Computed values

* Pnma Sb2Se3(100) on Fm-3m PbS(100): r2SCAN+rVV10 with HSE06 band edges (remark: this method missed its lab check) conduction offset (film less substrate) 0.00 eV
* orthorhombic Bi2GeO5 (110) with a tetragonal Ba2TiSi2O8 (100) overlayer: r2SCAN+rVV10 with HSE06 band edges (remark: this method missed its lab check) conduction offset (film less substrate) 1.25 eV
* R3c BiAlO3(11-20) on Cc Cu2GeSe3(010): r2SCAN+rVV10 with HSE06 band edges (remark: this method missed its lab check) conduction offset (film less substrate) 0.15 eV
* orthorhombic Bi2SiO5 (110) with a tetragonal BaSrTi2O6 (100) [perovskite (110)] overlayer: r2SCAN+rVV10 with HSE06 band edges (remark: this method missed its lab check) conduction offset (film less substrate) -0.95 eV
* cubic PbS (110) with a triclinic Mg2V2O7 (001) overlayer: r2SCAN+rVV10 with HSE06 band edges (remark: this method missed its lab check) conduction offset (film less substrate) 0.32 eV
* rhombohedral NiTiO3 (0001) with a cubic PbS (111) overlayer: r2SCAN+rVV10 with HSE06 band edges (remark: this method missed its lab check) conduction offset (film less substrate) -1.13 eV
* P63mc BeO(10-10) on Fm-3m PbSe(100): r2SCAN+rVV10 with HSE06 band edges (remark: this method missed its lab check) conduction offset (film less substrate) 5.66 eV
* orthorhombic Bi2SiO5 (100) with a cubic BeSe (110) overlayer: r2SCAN+rVV10 with HSE06 band edges (remark: this method missed its lab check) conduction offset (film less substrate) 1.02 eV
* cubic Si (110) with a cubic Ge (110) overlayer, fit 3: r2SCAN+rVV10 with dielectric-dependent hybrid r2SCAN band edges (remark: this method missed its lab check) conduction offset (film less substrate) 0.28 eV; vs measured: the interface of Si with Ge: conduction band offset = 0.222 eV (in size, 298 K, n-Ge on p-Si heterojunction, capacitance-voltage)
* tetragonal AgAlS2 (101) with a tetragonal Pb2ZrTiO6 (110) [perovskite (100)] overlayer: r2SCAN+rVV10 with HSE06 band edges (remark: this method missed its lab check) conduction offset (film less substrate) -1.23 eV
* P4/nmm BiOF(001) on Fm-3m Cs2PtCl6(100): r2SCAN+rVV10 with HSE06 band edges (remark: this method missed its lab check) conduction offset (film less substrate) -0.24 eV
* cubic PbSe (100) with a tetragonal NaMgAs (001) overlayer: r2SCAN+rVV10 with HSE06 band edges (remark: this method missed its lab check) conduction offset (film less substrate) 1.25 eV
* cubic Sc2O3 (100) with a cubic PbSe (100) overlayer: r2SCAN+rVV10 with HSE06 band edges (remark: this method missed its lab check) conduction offset (film less substrate) -2.50 eV
* orthorhombic LaOS (201) with an orthorhombic PdSe2 (001) overlayer: r2SCAN+rVV10 with HSE06 band edges conduction offset (film less substrate) -1.97 eV
* orthorhombic Sr2Nb2O7 (010) with a tetragonal Pb2ZrTiO6 (100) [perovskite (110)] overlayer: r2SCAN+rVV10 with HSE06 band edges (remark: this method missed its lab check) conduction offset (film less substrate) 0.63 eV
* trigonal Si3N4 (10-10) with an orthorhombic Bi2SiO5 (100) overlayer: r2SCAN+rVV10 with HSE06 band edges (remark: this method missed its lab check) conduction offset (film less substrate) -3.25 eV
* orthorhombic SrV2O6 (100) with a rhombohedral GeSb2Te4 (0001) overlayer: r2SCAN+rVV10 with HSE06 band edges (remark: this method missed its lab check) conduction offset (film less substrate) -0.26 eV
* P42/nmc ZrO2(001) on Fm-3m PbTe(100): r2SCAN+rVV10 with HSE06 band edges (remark: this method missed its lab check) conduction offset (film less substrate) 1.66 eV
* P-4m2 AlInP2(100) [zincblende (110)] on Fdd2 Au2O3(110): r2SCAN+rVV10 with HSE06 band edges (remark: this method missed its lab check) conduction offset (film less substrate) -0.19 eV
* P-3m1 SrMg2Bi2(0001) on Pnna BiTaO4(010): r2SCAN+rVV10 with HSE06 band edges (remark: this method missed its lab check) conduction offset (film less substrate) -0.33 eV
* orthorhombic InS (010) with a cubic PbTe (111) overlayer: r2SCAN+rVV10 with HSE06 band edges (remark: this method missed its lab check) conduction offset (film less substrate) -0.85 eV
* rhombohedral RbNdS2 (0001) with a tetragonal Bi2O2Te (112) overlayer: r2SCAN+rVV10 with HSE06 band edges (remark: 4f levels left out) conduction offset (film less substrate) -2.49 eV
* orthorhombic LaYO3 (100) with an orthorhombic BiInO3 (010) overlayer: r2SCAN+rVV10 with HSE06 band edges conduction offset (film less substrate) -2.05 eV
* cubic SiGe (110) with a yellow TlI (001) overlayer: r2SCAN+rVV10 with HSE06 band edges (remark: this method missed its lab check) conduction offset (film less substrate) -0.22 eV
* hexagonal Li3P (10-10) with a cubic PbSe (111) overlayer: r2SCAN+rVV10 with HSE06 band edges (remark: this method missed its lab check) conduction offset (film less substrate) -0.57 eV
* cubic GaSb (110) with an orthorhombic PdSe2 (001) overlayer: r2SCAN+rVV10 with HSE06 band edges conduction offset (film less substrate) -0.20 eV
* sillenite-type Bi12GeO20 (110) with a zinc-blende BN (110) overlayer: r2SCAN+rVV10 with HSE06 band edges (remark: this method missed its lab check) conduction offset (film less substrate) 2.57 eV
* tetragonal Ba3In2O6 (001) with a cubic PbS (100) overlayer: r2SCAN+rVV10 with HSE06 band edges (remark: this method missed its lab check) conduction offset (film less substrate) 0.47 eV
* F-43m GaAs(111)B on Pnma PbBr2(001): r2SCAN+rVV10 with HSE06 band edges (remark: this method missed its lab check) conduction offset (film less substrate) -0.03 eV
* cubic ThO2 (110) with a tetragonal Bi2O2Se (103) overlayer: r2SCAN+rVV10 with HSE06 band edges conduction offset (film less substrate) -3.60 eV
* cubic BaSnO3 (110) with a yellow TlI (010) overlayer: r2SCAN+rVV10 with HSE06 band edges (remark: this method missed its lab check) conduction offset (film less substrate) 1.42 eV
* monoclinic As2Te3 (001) with a hexagonal CaAgAs (10-10) overlayer: r2SCAN+rVV10 with HSE06 band edges (remark: this method missed its lab check) conduction offset (film less substrate) 0.13 eV